Computed values

* ordered W₀.₅Mo₀.₅O₃ (Pmc2₁): rev-vdW-DF2 hole conductivity effective mass (directional harmonic mean) 1.745 m_e
* ordered CdS₀.₅Se₀.₅ (Cm): SevenNet-0 (machine-learned potential) V/N 28.1 Å³/atom
* Sr-In compound Sr₃In (Fm3̄m): PBE N(E) within ~0.4 eV of E_F 0.766 states/eV per atom, Hill-averaged shear modulus G_H 7.78 GPa, Young's modulus (Voigt–Reuss–Hill average) 20.29 GPa, elastic stiffness c11 21.37 GPa, elastic stiffness c12 15.10 GPa, elastic stiffness c44 14.05 GPa
* HfTiV2O8 (Immm): PBEsol calculated density 5.991 g cm⁻³, mean NN distance 1.939 angstrom, cell length a 5.933 angstrom, unit-cell parameter b 6.493 angstrom, lattice constant c 6.566 angstrom, mean separation ⟨d⟩ between titanium and its 6 closest neighbors 1.961 angstrom
* PbSi5C6 (P3m1), neutral Si-on-C antisite (site 1 of 6), 36-atom cell: PBEsol mean radial shift ⟨Δr⟩ of the defect's first neighbours (negative if inward) 0.261 angstrom, maximum host-atom displacement Δr_max 0.264 angstrom
* K₄ZnAsP (R3m): PBEsol Hill-averaged shear modulus G_H 9.02 GPa, Young's modulus (Voigt–Reuss–Hill average) 23.32 GPa, max. Γ phonon freq. (computed cell) 385.0 cm^-1, enthalpy of mixing ΔH_mix from the R3̄m end members K₄ZnP₂ and K₄ZnAs₂ 0.781 meV atom⁻¹
* BiTeCl (P6₃mc), freestanding sheet, 1 layer thick: r2SCAN+D3(BJ) energy of cleavage 0.26 J/m^2
* ordered Ge₀.₂₅Si₀.₇₅O₂ (Cmmm), neutral Vac(O) (site 3 of 3), 48 atoms per supercell, pure elements as reference: PBE E_f 6.02 eV
* barium zirconium titanium oxide Ba₂ZrTiO₆ (P4/mmm): PBEsol E_f -3.30 eV per atom
* titanium selenide TiSe (Pnma), (001) facet, 15.7 Å thick film: r2SCAN WF 3.94 eV
* MnP-type PdSi(001) surface (Pnma), 9.1 Å thick film: PBEsol density of states at the Fermi level 0.532 states/eV per atom
* TiNiSi2 (Pmmn), (001) surface, 14.5 Å film: PBEsol WF 3.62 eV
* W3MoS5Se3 (Cm), Bi substituting for Se (site 1 of 3), 1 in 6: HSEsol (remark: doubtful) net spin magnetisation per cell 0.000 μ_B, highest spin moment of any atom 0.000 μ_B
* niobium arsenide NbAs (I4₁md), (100) facet, 6.9 Å thick film: PBEsol surface energy per unit area 2.49 J/m^2
* VNbCN (P3m1), Pb(Nb), with 25% lead: rev-vdW-DF2 N(E) within ~0.4 eV of E_F 0.514 states/eV per atom
* Pt-Ni compound Pt₂Ni₃ (C2/m): PBEsol N(E) within ~0.2 eV of E_F 1.467 states/eV per atom, degree of spin polarisation around E_F -56.53 %, highest spin moment of any atom 0.672 μ_B
* Mg3H4Se5 (P-3m1), neutral Cu interstitial, 36-atom cell: PBE+D3 calculated largest energy gap near the Fermi level 1.336 eV, calculated highest occupied to lowest unoccupied eigenvalue gap 0.000 eV
* lead zirconium titanium oxide Pb₂ZrTiO₆ (P4/mmm): PBE V/N 13.6 Å³/atom
* tantalum tungsten sulfide TaWS₄ (P6̄m2), vanadium substituting for tantalum, 1 out of 4: PET-OMat-S (machine-learned potential) (remark: doubtful: it includes the strain energy of another functional's geometry) substitution energy 0.52 eV
* aluminum indium gallium antimonide AlInGa₂Sb₄ (Cm): PBE+D3(BJ) E_f -0.06 eV per atom
* Mo-Pt-Al compound Mo₆PtAl (Pm3̄), Ge(Al), 1 out of 4: PBEsol N(E) within ~0.4 eV of E_F 0.629 states/eV per atom
* Al₄TeSeS₂ (P3m1): PBEsol calculated largest energy gap near the Fermi level 0.239 eV, calculated highest occupied to lowest unoccupied eigenvalue gap 0.239 eV
* ordered Hf₀.₅Ti₀.₅O₂(100) surface (P4̄2₁m), 4.8 Å thick film: PBEsol ionisation energy 7.82 eV
* alpha-quartz GeO2 (P3121), (0001) surface, 17.1 Å film: PBEsol surface energy per unit area 0.65 J/m^2